{"compound": "ScRuNiSi2", "space_group": "I-4m2", "method": "r2SCAN", "lattice constant a [Å]": 3.859, "lattice constant c [Å]": 9.810, "density [g/cm³]": 5.931, "mean distance to the nearest neighbour [Å]": 2.444, "shortest distance between two atoms [Å]": 2.312}
{"compound": "trigonal Zr2Ni3CuGa2", "space_group": "P3m1", "system": "point defect Sn_{Ga} (next to 3 Cu and 3 Ni), 1 of 8 replaced", "method": "r2SCAN", "lattice constant a [Å]": 4.121, "lattice constant c [Å]": 8.038, "mean distance from the doped site to its 6 nearest neighbours [Å]": 2.554, "change in volume per atom [%]": 1.354}
{"compound": "monoclinic Hf4S5Te3", "space_group": "Pm", "system": "point defect Sb_{Te} (site 3 of 3), 1 of 6 replaced", "method": "rVV10", "lattice constant a [Å]": 6.560, "lattice constant b [Å]": 3.732, "lattice constant c [Å]": 12.83, "mean distance from the doped site to its 3 nearest neighbours [Å]": 2.992, "change in volume per atom [%]": -0.758}
{"compound": "cubic Cs2ThI6", "space_group": "Fm-3m", "method": "HSE06", "lattice constant a [Å]": 12.29, "density [g/cm³]": 4.504, "mean distance to the nearest neighbour [Å]": 3.347, "mean distance from I to its nearest neighbour [Å]": 3.062}
{"compound": "cubic UCo", "space_group": "I2_13", "system": "point defect Ni_{Co}, 1 of 16 replaced", "method": "r2SCAN", "lattice constant a [Å]": 6.263, "mean distance from the doped site to its 11 nearest neighbours [Å]": 2.749, "change in volume per atom [%]": 0.142}
{"compound": "trigonal MgCd2S2Te", "space_group": "P3m1", "system": "point defect As_{S} (next to 1 Cd and 3 Mg), 1 of 18 replaced", "method": "r2SCAN", "lattice constant a [Å]": 4.247, "lattice constant c [Å]": 10.64, "mean distance from the doped site to its 4 nearest neighbours [Å]": 2.542, "change in volume per atom [%]": 0.211}
{"compound": "HfZrSn2S8", "space_group": "C2/m", "system": "Br substituting for S (next to 1 Hf, 1 Sn and 1 Zr), 1 in 32", "method": "r2SCAN", "lattice constant a [Å]": 12.90, "lattice constant b [Å]": 7.361, "lattice constant c [Å]": 7.372, "mean distance from the doped site to its 3 nearest neighbours [Å]": 2.903, "change in volume per atom [%]": 1.223}
{"compound": "orthorhombic In4PAs3", "space_group": "Pmn2_1", "method": "r2SCAN", "lattice constant a [Å]": 4.285, "lattice constant b [Å]": 17.14, "lattice constant c [Å]": 6.049}